At the rev-vdW-DF2 level, the reaction Ir(MeCp)(chd)* → Ir(cyclo[C(CH2)CHCHCHCH])(chd)* + H* on Ir(211) precovered with 7.7 CO per nm² (1.82 nm² cell, chd: 1,3-cyclohexadiene) (remark: this method missed its lab check on clean surfaces' barriers; any barrier to entering the layer is left out) shows an energy of the transition state relative to the gas-phase reactant of -1.23 eV.

At the rev-vdW-DF2 level, the reaction RuCp2* → Ru(cyclo[CCHCHCHCH])(Cp)* + H* on Ru(10-15) precovered with 8.9 NH per nm² (1.69 nm² cell) (remark: this method missed its lab check on clean surfaces' barriers; any barrier to entering the layer is left out) shows an energy of the transition state relative to the gas-phase reactant of -0.19 eV.

According to RPBE//rev-vdW-DF2, CH₃CH₂I* dissociating into C₂H₅* and I* on Mo (110) precovered with 1.1 methylbenzene per square nanometre (in-plane cell area 1.75 nm²) (remark: any barrier to entering the layer is left out; further bonds break past the saddle) has an energy of the transition state relative to the gas-phase reactant of -0.18 eV.

According to r2SCAN+rVV10//rev-vdW-DF2, chd* → cyclo[CH₂CHCHCHCHCH]* + H* on Rh(111) with 3.0 CH₂CHCH₂ nm⁻² preadsorbed (1.01 nm² cell, chd: 1,3-cyclohexadiene) (remark: the same calculation in rev-vdW-DF2 missed its lab check on clean surfaces' barriers; the barrier may be too high, as the path starts above the reactants' lowest state; the layer rearranges into a higher form than its reference, and a lower one may exist; any barrier to entering the layer is left out; the slab's lower magnetic state isn't used) has an energy of the transition state relative to the gas-phase reactant of -1.32 eV.

At the r2SCAN+rVV10//rev-vdW-DF2 level, the reaction CO* → C* + O* on Si-terminated NbSi2(10-12) precovered with 11.7 O per nm² (in-plane cell area 1.53 nm²) (remark: the same calculation in rev-vdW-DF2 missed its lab check on clean surfaces' barriers; the layer has a lower arrangement that the search missed; the surface itself rearranges; may include a further rebuilding of the surface; any barrier to entering the layer is left out) shows an energy of the transition state relative to the gas-phase reactant of -1.32 eV.

At the optB88-vdW//rev-vdW-DF2 level, the reaction SiH3CH3* → CH3* + SiH3* on Ru/Si-terminated CsCl-type RuSi(110) precovered with 8.2 CH3 per nm² (in-plane cell area 0.97 nm²) (remark: the same calculation in rev-vdW-DF2 missed its lab check on clean surfaces' barriers; the saddle has no imaginary mode on a rigid slab; the surface itself rearranges; the layer rearranges into a higher form than its reference, and a lower one may exist; the saddle is mainly another motion than the bond's breaking) shows an energy of the transition state relative to the gas-phase reactant of 1.91 eV and an energy of the transition state less that on the clean surface, both relative to the gas of 2.02 eV.

According to RPBE//rev-vdW-DF2, the reaction Si2Cl6* → 2 SiCl3* on Si/Ti-terminated C54-TiSi2(131) (axes a < b < c) (remark: the path may rise further; only an estimate, as no saddle converged) has an energy of the transition state relative to the gas-phase reactant of 0.99 eV.

At the optB88-vdW//rev-vdW-DF2 level, the reaction Cu(P(CH3)3)(Cp)* → Cu(cyclo[CCHCHCHCH])(P(CH3)3)* + H* on Al-terminated θ-CuAl2(001) precovered with 21.9 Cu per nm² (in-plane cell area 1.83 nm²) (remark: the same calculation in rev-vdW-DF2 missed its lab check on clean surfaces' barriers; the layer has a lower arrangement that the search missed; the surface itself rearranges; the layer is metastable) shows an energy of the transition state relative to the gas-phase reactant of -1.33 eV and an energy of the transition state less that on the clean surface, both relative to the gas of -0.49 eV.